a single Ru adatom on Cu(111) under 3% of biaxial compression by r2SCAN+rVV10 => adatom–Cu bond length (shortest) at the most stable site 2.39 angstrom, vertical adatom height in the most favourable adsorption site, referenced to the clean surface's outermost atom 1.88 angstrom, Bader charge in the most favourable adsorption site 0.11 e, adatom spin moment magnitude (Hirshfeld) at the preferred adsorption site 2.51 μB